First-principles data

| formula | space group | case | functional | remark | result |
|---|---|---|---|---|---|
| Rb2Na2Ag2SbP | Pm | - | PET-MAD-S 1.6+D3(BJ) (machine-learned potential) | - | modulus of rigidity (Hill average) 9.65 GPa; VRH-averaged elastic modulus E 25.78 GPa; Hill-averaged Poisson ratio 0.336; longitudinal sound velocity v<sub>l</sub> (polycrystalline) 2.999 km/s; polycrystalline transverse sound velocity 1.492 km/s; θ<sub>D</sub> from elastic constants 164.1 K |
| Ca2MgCo2 | Immm | on the lattice of Ca2MgRh2 | r2SCAN meta-GGA | doubtful | modulus of rigidity (Hill average) 19.71 GPa; VRH-averaged elastic modulus E 51.83 GPa; Hill-averaged Poisson ratio 0.314; longitudinal sound velocity v<sub>l</sub> (polycrystalline) 4.582 km/s; polycrystalline transverse sound velocity 2.384 km/s; θ<sub>D</sub> from elastic constants 286.6 K |
| Ga<sub>4</sub>Pd<sub>4</sub>La<sub>3</sub> | Immm, No. 71 | - | PET-OMAD-S (machine-learned potential) | doubtful: it relaxed to a cell whose proportions differ from the given one's by over 8% | modulus of rigidity (Hill average) 26.40 GPa; VRH-averaged elastic modulus E 71.80 GPa; Hill-averaged Poisson ratio 0.360; longitudinal sound velocity v<sub>l</sub> (polycrystalline) 3.830 km/s; polycrystalline transverse sound velocity 1.791 km/s; θ<sub>D</sub> from elastic constants 219.1 K |
| Ni<sub>7</sub>V | P-6m2, No. 187 | cell parameters taken from HfNi<sub>7</sub> | MACE-MPA-0 (machine-learned potential) | - | modulus of rigidity (Hill average) 69.12 GPa; VRH-averaged elastic modulus E 177.8 GPa; elastic stiffness constant C<sub>11</sub> 250.1 GPa; elastic stiffness constant C<sub>12</sub> 99.15 GPa; elastic stiffness constant C<sub>13</sub> 73.02 GPa; elastic stiffness constant C<sub>33</sub> 257.2 GPa |
| NbSi<sub>5</sub>C<sub>6</sub> | P-4m2, No. 115 | - | PET-MAD-S 1.6 (machine-learned potential) | - | modulus of rigidity (Hill average) 116.3 GPa; VRH-averaged elastic modulus E 291.1 GPa; elastic stiffness constant C<sub>11</sub> 408.9 GPa; elastic stiffness constant C<sub>12</sub> 19.81 GPa; elastic stiffness constant C<sub>13</sub> 140.0 GPa; elastic stiffness constant C<sub>33</sub> 344.5 GPa |
| ordered In<sub>0.25</sub>Ga<sub>0.75</sub>Sb<sub>0.5</sub>As<sub>0.5</sub> | R3m, No. 160 | at p = 8 GPa | PET-OMAD-S (machine-learned potential) | - | modulus of rigidity (Hill average) 26.10 GPa; VRH-averaged elastic modulus E 71.32 GPa; elastic stiffness constant C<sub>11</sub> 130.0 GPa; elastic stiffness constant C<sub>12</sub> 70.07 GPa; elastic stiffness constant C<sub>13</sub> 62.85 GPa; elastic stiffness constant C<sub>33</sub> 148.3 GPa |
| Au4InSb3 | Cmmm | - | MACE-MPA-0 (machine-learned potential) | - | modulus of rigidity (Hill average) 11.71 GPa; VRH-averaged elastic modulus E 33.20 GPa; Hill-averaged Poisson ratio 0.418; longitudinal sound velocity v<sub>l</sub> (polycrystalline) 2.745 km/s; polycrystalline transverse sound velocity 1.031 km/s; θ<sub>D</sub> from elastic constants 120.9 K |
| ZnFe<sub>2</sub>Ti | P4/mmm, No. 123 | - | SevenNet-0 (machine-learned potential) | doubtful: it relaxed to a cell whose proportions differ from the given one's by over 8% | modulus of rigidity (Hill average) 59.12 GPa; VRH-averaged elastic modulus E 160.8 GPa; elastic stiffness constant C<sub>11</sub> 217.8 GPa; elastic stiffness constant C<sub>12</sub> 164.1 GPa; elastic stiffness constant C<sub>13</sub> 158.6 GPa; elastic stiffness constant C<sub>33</sub> 371.4 GPa |
| Sn<sub>2</sub>LaBaO<sub>6</sub> | P4/mmm, No. 123 | - | PET-OMat-S (machine-learned potential) | - | modulus of rigidity (Hill average) 65.48 GPa; VRH-averaged elastic modulus E 168.2 GPa; elastic stiffness constant C<sub>11</sub> 239.6 GPa; elastic stiffness constant C<sub>12</sub> 76.26 GPa; elastic stiffness constant C<sub>13</sub> 76.90 GPa; elastic stiffness constant C<sub>33</sub> 231.8 GPa |
| InAl2P2As | Imm2 | - | PET-OMAD-S (machine-learned potential) | - | modulus of rigidity (Hill average) 34.03 GPa; VRH-averaged elastic modulus E 88.17 GPa; Hill-averaged Poisson ratio 0.296; empirically estimated Vickers hardness 5.138 GPa; longitudinal sound velocity v<sub>l</sub> (polycrystalline) 5.620 km/s; polycrystalline transverse sound velocity 3.027 km/s |
| CdMg<sub>2</sub>BN<sub>3</sub> | P6<sub>3</sub>/mmc, No. 194 | - | AM05 | - | modulus of rigidity (Hill average) 26.53 GPa; VRH-averaged elastic modulus E 72.84 GPa; elastic stiffness constant C<sub>11</sub> 135.0 GPa; elastic stiffness constant C<sub>12</sub> 97.49 GPa; elastic stiffness constant C<sub>13</sub> 44.48 GPa; elastic stiffness constant C<sub>33</sub> 217.2 GPa |
| ZnCa<sub>2</sub>O<sub>3</sub> | P-3m1, No. 164 | - | SevenNet-0+D3(BJ) (machine-learned potential) | - | modulus of rigidity (Hill average) 37.26 GPa; VRH-averaged elastic modulus E 101.7 GPa; elastic stiffness constant C<sub>11</sub> 187.4 GPa; elastic stiffness constant C<sub>12</sub> 110.1 GPa; elastic stiffness constant C<sub>13</sub> 81.73 GPa; elastic stiffness constant C<sub>33</sub> 210.9 GPa |